Within r²SCAN, Zr incorporated on the B sublattice in cubic BAs (F-43m) is found to have a shortest Zr–As separation, defect charge +1 of 2.38 angstrom and a Zr displacement from the ideal lattice site, charge state +1 of 1.02 angstrom.

Within optB88-vdW//rev-vdW-DF2, the surface step Ti(CH3)Cl3* + SiCl3* → Ti(CH3)Cl2* + SiCl4* on the silicon-terminated (111) face of C54 TiSi2 (remark: the same calculation in rev-vdW-DF2 missed its lab check; only an estimate, as no saddle converged) is found to have an Ea relative to separately adsorbed reactants of 1.33 eV.

the gas-phase reaction Zr(CF3)(OMe)3 → Zr(CF3)(OMe)2 + OMe was studied in a collision-limit estimate on r2SCAN-D4//PBE0-D3(BJ) (remark: not checked against measurements; a species has a lower, rearranged form), where its log10 of an upper bound on the high-pressure rate constant in s⁻¹ at 200 °C equals -30.6, its log10 of an upper bound on the high-pressure rate constant in s⁻¹ at 300 °C equals -21.8 and its log10 of an upper bound on the high-pressure rate constant in s⁻¹ at 400 °C equals -15.7.

Within rev-vdW-DF2, the reaction CH3NC* → CH2NC* + H* on Al/Co-terminated CoAl(110) (remark: not checked against measurements) is found to have a reaction energy with each species adsorbed separately of 0.14 eV.

Within LAK + Boltzmann transport with a constant mean free path, LaZn2Al2 (I4/mmm) (r2SCAN lattice parameters and atomic positions) (remark: the same calculation in r2SCAN missed its lab check; a component's sign depends on the scattering that is assumed) is found to have an ordinary Hall coefficient R0 at 295 K in a weak field parallel to a (negative for electron-like carriers) of 7.60 ×10⁻¹⁰ m³/C, a normal Hall coefficient at 295 K in a weak magnetic field parallel to c (negative for n-type conduction) of 1.76 ×10⁻¹⁰ m³/C and a directional mean of the ordinary Hall coefficient for ωcτ ≪ 1 at 295 K (RH < 0 for electrons) of 5.66 ×10⁻¹⁰ m³/C.

Within transition-state theory on RPBE//r2SCAN+rVV10, the etch step CH3F(g) → CH3 (on 2 Ni) + F (on 1 Si) (CH3F breaking its C-F bond) on NiSi(010) surface without adsorbates (Pnma indexing, shortest axis b) (1.13 nm² surface cell) (remark: not checked against measurements; the surface is metastable, as it has a lower form) is found to have a log10 of the gas-surface reaction rate per open site in s⁻¹ at 1 Torr and 25 °C, gas phase as the initial state of -10.7, a log10 of the gas-surface reaction rate per open site in s⁻¹ at 1 Torr and 250 °C, gas phase as the initial state of -4.9 and a log10 of the gas-surface reaction rate per open site in s⁻¹ at 1 Torr and 600 °C, gas phase as the initial state of -1.6.

A Hf atom (in Cl3Hf; bonded to 3 Cl, and to 2 O of the surface) of the adsorbed product of the step O-H* + HfCl4 → O-HfCl3* + HCl on (OH + H)/GaAs(110) (one Ga-OH bond per top Ga, one As-H bond per top As) (adsorbate coverage of 0.74 per nm²) was studied in r2SCAN+rVV10 (remark: the surface is metastable, as it has a lower form; the product may have lower forms), where its d_min(Hf–Cl) equals 2.36 angstrom, its maximum bond distance r_max(Hf–Cl) equals 2.43 angstrom, its length of the shortest bond from hafnium to surface oxygen equals 1.89 angstrom, its d_max(Hf–O_surf) equals 2.25 angstrom and its vertical position with respect to the top non-H surface atom prior to adsorption equals 1.4 angstrom.

An O atom (neighbours Zn at 2.00 Å (which has 3 O), In at 2.19 Å (6 O), In at 2.30 Å (5 O), In at 2.41 Å (5 O); 2.95 Å from the defect) at an O vacancy (charge +1; the missing O was bonded to 1 In and 2 Zn; nearest metals Zn at 2.1 Å, Zn at 2.2 Å, In at 2.2 Å, Zn at 3.5 Å and In at 5.0 Å) in amorphous InGaZnO4 of low density (5.24 g/cm³) was studied in HSE06 on r2SCAN geometries (remark: not checked against measurements; a learned potential made the glass; this form is never the stable one in HSE06), where its ¹⁷O isotropic hfcc equals -128 MHz, its ¹⁷O hyperfine tensor eigenvalue closest to zero equals -114 MHz, its ¹⁷O hyperfine coupling Ayy (intermediate-magnitude principal value) equals -115 MHz and its ¹⁷O hyperfine tensor eigenvalue of greatest magnitude equals -156 MHz.

Within r2SCAN on HSE06 geometries, interstitial F neighboring F incorporated on the O sublattice in monoclinic HfO2 (P21/c) (charge -1, spin 1/2, on the O site with 3 Hf at a mean 2.08 Å, about C1 symmetry, nucleus: O with 4 Hf at 2.12 to 2.30 Å, 2.12 Å from the atom with the most spin) is found to have a ¹⁷O quadrupolar coupling constant CQ of 0.33 MHz and an atomic spin population (Voronoi partitioning) of 0.074 electrons.

Within ωB97X-D3(BJ), the product complex of the gas-phase abstraction NbH3Cp2 + OH → NbH2Cp2 + H2O (doublet state) is found to have a S − S(separated reactants) at 298 K and 1 bar of -105.0 J/(mol K), a Hirshfeld charge of the first reactant fragment of 0.17 e and an excess of spin-up over spin-down electrons on the first reactant's atoms of 0.99.

Within r2SCAN + T-matrix and Boltzmann transport, substitutional S in Si-I (defect charge +1, spin moment 1 μB, phonon-electron scattering not included) (remark: this method missed its lab check on dopants that give free carriers; leaves out scattering by the defect's spin or reorientation) is found to have a number density of defects degrading the 300 K lattice thermal conductivity by 10% of 2.1e+18 per cm³ and a number density of defects degrading the 300 K lattice thermal conductivity by 50% of 4.5e+19 per cm³.

Within r²SCAN, Zn on the Mo site at the (112)[1-10] symmetric tilt grain boundary in C11b MoSi2 (one solute per 0.82 nm² of GB, occupying the most loosely packed Mo site) (remark: not checked against measurements) is found to have a solute binding energy relative to a substitutional site in bulk MoSi2, negative if bound of -1.08 eV.